DFT results

Ge₂C (Fd3̄m) | PBE | volume: 15.1 Å³ per atom
α-quartz SiO₂, +1.5% axial strain in the [0001] direction | non-SCC DFTB (tight binding) | energy relative to the unstrained cell: 0.585 meV/atom | uniaxial stress, positive in tension: 1.012 GPa
InGaPSb (R3m), biaxial ε∥ = -0.75%, (0001) plane | PBEsol | lowest optical phonon at the zone centre (negative if imaginary): 46.65 cm⁻¹
SnGe (P6₃mc), +2.4% (112̄0) biaxial strain, out-of-plane dimension fixed | PET-OMAD-S (machine-learned potential) | energy relative to the unstrained cell: 11.00 meV/atom | mean in-plane stress, positive in tension: 2.483 GPa
Ga2PCl (P-6m2) | rev-vdW-DF2 | electron effective mass: 0.76 electron masses
Sr₆GeN₂S (P4/mmm) | PET-MAD-S 1.6 (machine-learned potential) | elastic constant C44: 20.35 GPa
Zn₃SeTe₂ (Cmc2₁), +4.5% (001) biaxial strain, out-of-plane dimension fixed | PBE | mean distance to the nearest neighbour: 2.636 Å | shortest distance from Te to its first shell of neighbours: 2.679 Å | longest distance from Te to its first shell of neighbours: 2.765 Å
PbPtHfO4 (I4mm) | HSE06 | calculated band gap: 1.90 eV